DFT results

When ilmenite-type MgO3Ti is calculated with r2SCAN, the net moment is 0.00 μB/atom.

When the Zr3Si5–Si junction (B fraction 1/3 in atomic layer 2, doping density N = 3 × 10²⁰ cm⁻³) is calculated with PBEsol, the work of separation is 2.99 J/m².

When N6Nb3Y (space group Cm) is calculated with r2SCAN, the volume is 14.2 Å³/atom.

When TiPtSb (space group F-43m) is calculated with r²SCAN+rVV10, the largest atomic moment is 0.85 μB, the magnetisation is 0.19 T, the size of the spin polarisation at Fermi level is 98 % and the lead of parallel spins over the best other order is 43 meV per magnetic atom.

We ran r²SCAN+rVV10 on AlGaPS (space group R3m) and found that its density is 3.17 g/cm³, its energy above competing phases is 33 meV/atom and its cohesive energy is 4.14 eV/atom.

We ran r²SCAN+rVV10 on TlScF4 (space group C2/c) and found that its energy of formation is -3.53 eV/atom.

When scheelite-type O4SrW is calculated with r²SCAN+rVV10, the volume is 14.4 Å³/atom.

When a La2LuMg(110) slab (space group Fm-3m) is calculated with r2SCAN, the work function is 3.20 eV.

When Cu2Te4Yb3 (space group F-43m) is calculated with r²SCAN+rVV10, the density is 7.95 g/cm³, the cohesive energy is 4.00 eV/atom and the states at Fermi level is 0.58 per eV per atom.

We ran r²SCAN+rVV10 on a GeLaNi(001) slab (space group P4/nmm) (spin-unpolarized) and found that its work function is 2.23 eV.

We ran PBEsol on 3C-AlGaN2 (40 µm thick, doping 2e15 cm⁻³) and found that its energy above the binaries is 16.0 meV per atom.

When Ba2Cl2HgO2 (space group Cmce) is calculated with r2SCAN, the calculated band gap is 2.77 eV.